Simulation summary

Compound  Symmetry  Case  Functional  Result
Ta3Nb3C2P4  P-3m1  -  MACE-MPA-0 (machine-learned potential)  volume 14.2 Å³ per atom
ordered Cd0.5Zn0.5Se  I-42d, no. 122  -  r2SCAN  elastic constant C33 73.22 GPa; elastic constant C44 30.93 GPa; Poisson's ratio (Hill average) 0.334; longitudinal speed of sound in a polycrystal 4.001 km/s; transverse speed of sound in a polycrystal 1.996 km/s; elastic Debye temperature 226.7 K
Pt2MnGa  Fm-3m, no. 225  keeping the Co2MnGa lattice  PBEsol  density of states within about 0.2 eV of the Fermi level 0.621 states/eV per atom; mean Fermi velocity 4.445 10⁵ m/s; spin polarisation near the Fermi level -38.69 %; elastic constant C11 440.4 GPa; elastic constant C12 669.5 GPa; elastic constant C44 240.9 GPa
Li2AlGa2As  P3m1  +3% biaxial strain in the (10-10) plane  PBEsol  density of states within about 0.2 eV of the Fermi level 0.208 states/eV per atom; mean in-plane stress, positive in tension 2.508 GPa